Calculations on tetragonal Ca2Ag4Ga3Sn (No. 115) with r²SCAN yield a ⟨q_Bader⟩(Ca) of 1.44 e, a ⟨q_Bader⟩(Ag) of -0.65 e, a ⟨q_Bader⟩(Ga) of -0.07 e and a ⟨q_Bader⟩(Sn) of -0.06 e. With r²SCAN+rVV10, we obtain for monoclinic Y4GeTe2Se (No. 10) an absorption cross section per particle volume (C_abs/V) for a small sphere immersed in water, 400 to 700 nm of 16 μm²/μm³ and an absorption cross section per particle volume (C_abs/V) for a small sphere immersed in water, 700 to 1350 nm of 14 μm²/μm³. Calculations on orthorhombic Y6MgFe2 (No. 71) with r²SCAN yield an enthalpy of formation of 0.03 eV per atom. With r²SCAN, we obtain for tetragonal LaRh2PdB (No. 123) an absorption cross section per particle volume (C_abs/V) for a small sphere immersed in water, 400 to 700 nm of 12 μm²/μm³ and an absorption cross section per particle volume (C_abs/V) for a small sphere immersed in water, 700 to 1350 nm of 2.8 μm²/μm³. With r²SCAN, we obtain for orthorhombic Hf3S (No. 63) a N(EF) with SOC of 0.60 per eV per atom and a cohesive energy with SOC of 6.03 eV per atom. Calculations on orthorhombic LaMg5Ge2 (No. 71) with r²SCAN yield an enthalpy of formation of -0.36 eV per atom. With r²SCAN, we obtain for hexagonal TaRuGa (No. 189) a N(EF) with SOC of 0.26 per eV per atom. Calculations on tetragonal TiRu4Ga3 (No. 139) with r²SCAN yield a first-neighbor distance r(Ru–Ga) of 2.58 Å and a first-neighbor distance r(Ti–Ru) of 2.63 Å. Calculations on Sr5Sn2Bi6 (Pbam) with r²SCAN+rVV10 yield a centroid of the occupied Bi 6p PDOS (EF = 0) of -1.96 eV. Calculations on tetragonal Ti3Ru2 (No. 123) with r²SCAN yield a titanium 3d density of states at the Fermi energy per eV per titanium atom of 0.78 and a ruthenium 4d density of states at the Fermi energy per eV per ruthenium atom of 0.15. Calculations on tetragonal AuAlSe2 (No. 84) with r²SCAN+rVV10 yield an Au 5d orbital occupancy per atom of 9.6, a gold 5d band centre (filled states only, valence band top at zero) of -2.47 eV, an Al 3p orbital occupancy per atom of 1.7, a Se 4p orbital occupancy per atom of 4.5 and a selenium 4p band centre (filled states only, valence band top at zero) of -2.53 eV. With r²SCAN shifted to the HSE06 gap + spin-orbit coupling, we obtain for Pb3MgBr8 (R-3m) a no(589 nm) of 2.33 and a refractive index at 589 nm for light polarized along c of 2.20. With r²SCAN, we obtain for rhombohedral NaLi2YCl6 (No. 146) a conduction-band effective mass parallel to the ab plane of 3.7 m_0 and an electron effective mass along the c axis of 18 m_0. With r²SCAN, we obtain for orthorhombic Zn2GaTaN4 (No. 31) a Bader volume averaged over Zn sites of 10.7 Å^3, a Bader volume averaged over Ga sites of 9.3 Å^3, a Bader volume averaged over Ta sites of 11.6 Å^3 and a Bader volume averaged over N sites of 13.9 Å^3. Calculations on orthorhombic AcFeO3 (No. 74) with r²SCAN+U yield a Fe 3d orbital occupancy per atom of 5.7, an iron 3d band centre (filled states only, valence band top at zero) of -5.44 eV, an Ac 6d orbital occupancy per atom of 1.1, an actinium 6d band centre (filled states only, valence band top at zero) of -2.94 eV, an Ac 5f orbital occupancy per atom of 0.4 and an actinium 5f band centre (filled states only, valence band top at zero) of -2.62 eV. Calculations on tetragonal Sr2Pd4AlGe3 (No. 115) with r²SCAN yield a spectral extent of optical hyperbolicity of 0.00 eV and a mean imaginary dielectric constant ε₂ due to interband transitions at wavelengths of 800 to 2500 nm of 37.